Computed values

With PBEsol+SOC, we obtain for GaZr₃ (space group #194) an average DOS within approximately ±0.2 eV of the Fermi level of 0.923 states/eV per atom.
With HISS+SOC, we obtain for CuAuCaGe₂ (space group #119) an average DOS within approximately ±0.2 eV of the Fermi level of 0.260 states/eV per atom.
With DFT-PBEsol, we obtain for TaTiMg (space group #129) an average DOS within approximately ±0.2 eV of the Fermi level of 0.938 states/eV per atom, a G_VRH of 46.32 GPa, a Young's modulus (Voigt–Reuss–Hill average) of 117.2 GPa, a C11 of 152.5 GPa, a C12 of 60.56 GPa and a C13 of 65.66 GPa.
Calculations on ZrTe₄ (space group #124) (lattice fixed to that of TiTe₄) with BEEF-vdW yield an average DOS within approximately ±0.2 eV of the Fermi level of 0.307 states/eV per atom.